First-principles data

## cleavage of Si₃H₈* into SiH₃SiH₂SiH₂* + H* on a Mo₃Si(110) slab terminated by Si and pre-covered by 3.0 CO per nm², 1.35 nm² cell
harmonic transition-state theory on optB88-vdW//rev-vdW-DF2 results
remark: the same calculation in rev-vdW-DF2 missed its lab check on clean surfaces' barriers; it may split as it lands
log10 of the forward rate constant in s⁻¹ at 200 °C: 11.4
log10 of the forward rate constant in s⁻¹ at 300 °C: 11.8
log10 of the forward rate constant in s⁻¹ at 400 °C: 12.1

## dissociation of adsorbed SiH₃N(CH₃)₂ into adsorbed N(CH₃)₂ and SiH₃ on the Si-terminated TaSi₂(10-12) surface precovered with 11.8 silicon atoms per nm², 1.53 nm² cell
harmonic transition-state theory on optB88-vdW//rev-vdW-DF2 results
remark: the same calculation in rev-vdW-DF2 missed its lab check on clean surfaces' barriers
log10 of the forward rate constant in s⁻¹ at 200 °C: 6.9
log10 of the forward rate constant in s⁻¹ at 300 °C: 7.9
log10 of the forward rate constant in s⁻¹ at 400 °C: 8.5
log10 of the site-normalized backward rate constant in s⁻¹ at unit coverages, 300 °C: 0.0
log10 γ at 300 °C, γ = reaction probability per gas-surface collision: -1.0

## decomposition of adsorbed SiH₂OCH₃ to adsorbed SiHOCH₃ and adsorbed H on silicon-terminated HfSi(210) (indexed with b < c < a)
harmonic transition-state theory on RPBE//rev-vdW-DF2 results
log10 of the forward rate constant in s⁻¹ at 200 °C: 10.8
log10 of the forward rate constant in s⁻¹ at 300 °C: 11.3
log10 of the forward rate constant in s⁻¹ at 400 °C: 11.6
log10 of the site-normalized backward rate constant in s⁻¹ at unit coverages, 300 °C: 11.7

## reaction IrO(EtCp)* → Ir(EtCp)* + O* on Ir(100)
harmonic transition-state theory on optB88-vdW//rev-vdW-DF2 results
remark: the same calculation in rev-vdW-DF2 missed its lab check on barriers; an adsorbate's ring lies on the surface, and has nearly left its metal
log10 of the forward rate constant in s⁻¹ at 200 °C: 6.9
log10 of the forward rate constant in s⁻¹ at 300 °C: 7.9
log10 of the forward rate constant in s⁻¹ at 400 °C: 8.6

## reaction Al(N(CH3)2)3* → Al(N(CH3)2)2* + N(CH3)2* on Al-terminated θ-CuAl2(001) precovered with 2.2 Me-amd per nm², 1.83 nm² cell, Me-amd: N,N'-dimethylacetamidinate
harmonic transition-state theory on optB88-vdW//rev-vdW-DF2 results
remark: the same calculation in rev-vdW-DF2 missed its lab check on clean surfaces' barriers; the layer rearranges into a higher form than its reference, and a lower one may exist; the layer has a lower arrangement that the search missed; may be too fast, as any rise to the separated fragments isn't counted
log10 of the forward rate constant in s⁻¹ at 200 °C: 1.1
log10 of the forward rate constant in s⁻¹ at 300 °C: 3.2
log10 of the forward rate constant in s⁻¹ at 400 °C: 4.8

## the reaction RhCl(PF3)2* → Rh(PF3)2* + Cl* on Rh(211) precovered with 11.2 B per nm², 1.78 nm² cell
harmonic transition-state theory on r2SCAN+rVV10//rev-vdW-DF2 results
remark: the same calculation in rev-vdW-DF2 missed its lab check on clean surfaces' barriers; the surface itself rearranges; a bond is so stretched that an adsorbate may be little more than its pieces; it may split as it lands; only an estimate, as no saddle converged; the slab's lower magnetic state isn't used; may be too fast, as any rise to the separated fragments isn't counted
log10 of the forward rate constant in s⁻¹ at 200 °C: 10.2
log10 of the forward rate constant in s⁻¹ at 300 °C: 10.6
log10 of the forward rate constant in s⁻¹ at 400 °C: 10.9

## reaction RuCp2* → Ru(cyclo[CCHCHCHCH])(Cp)* + H* on Ru(10-15) precovered with 1.8 (Cp) per nm², 1.69 nm² cell
harmonic transition-state theory on r2SCAN+rVV10//rev-vdW-DF2 results
remark: the same calculation in rev-vdW-DF2 missed its lab check on clean surfaces' barriers; an adsorbate's ring lies on the surface, and has nearly left its metal; may be too fast, as any rise to the separated fragments isn't counted
log10 of the forward rate constant in s⁻¹ at 200 °C: 10.2
log10 of the forward rate constant in s⁻¹ at 300 °C: 10.7
log10 of the forward rate constant in s⁻¹ at 400 °C: 11.1

## reaction Cu(hfac)* + H* → Cu* + Hhfac* on Al/Cu-terminated η2-CuAl(001) (axes b < c < a), Hhfac: hexafluoroacetylacetone (enol), hfac: hexafluoroacetylacetonate
harmonic transition-state theory on rev-vdW-DF2 results
remark: this method missed its lab check on barriers; the saddle is only one stage's, and another may be higher; DFT didn't follow the whole path
log10 of the forward rate coefficient in s⁻¹ per surface site at 200 °C, for unit coverages of the reactants: -2.3
log10 of the forward rate coefficient in s⁻¹ per surface site at 300 °C, for unit coverages of the reactants: 0.4
log10 of the forward rate coefficient in s⁻¹ per surface site at 400 °C, for unit coverages of the reactants: 2.3
log10 of the site-normalized backward rate constant in s⁻¹ at unit coverages, 300 °C: 5.5